Task: estimate the DFT (r2SCAN) result for ScTiP [P4/nmm].
Answer: states at the Fermi level per eV per atom of its element (Sc 3d) 0.89, states at the Fermi level per eV per atom of its element (Ti 3d) 0.88 and states at the Fermi level per eV per atom of its element (P 3p) 0.030